crystal, case, theory, remark, result
free-standing (100) film of 6 cation layers cut from body-centred tetragonal (P42/mnm) AlN, "indices in the a, b, c = 5.3, 5.3, 3.1 Å setting, adsorbate-free", r²SCAN+rVV10, not checked against measurements, "interlayer spacing between cation layers 1 and 2 (numbered from the surface, averaged over both faces) 2.498 Å; interlayer spacing between cation layers 2 and 3 (numbered from the surface, averaged over both faces) 2.609 Å; interlayer spacing between cation layers 3 and 4 (numbered from the surface, averaged over both faces) 2.627 Å"
"freestanding HfO2 membrane with (011) faces and 8 cation layers, derived from the polar oIII polymorph (Pca2_1)", "c as the polar axis, biaxial strain of +1.5%, OH⁻/H⁺ adsorbed on the positive/negative polar surfaces, 1 each per 38 Å²", r²SCAN+rVV10, not checked against measurements, "out-of-plane distance between metal-ion layers 1 and 2, numbered from the positively poled face 1.352 Å; out-of-plane distance between metal-ion layers 2 and 3, numbered from the positively poled face 1.958 Å; out-of-plane distance between metal-ion layers 3 and 4, numbered from the positively poled face 1.692 Å; out-of-plane distance between metal-ion layers 4 and 5, numbered from the positively poled face 1.809 Å; out-of-plane distance between metal-ion layers 5 and 6, numbered from the positively poled face 1.705 Å; out-of-plane distance between metal-ion layers 6 and 7, numbered from the positively poled face 1.857 Å"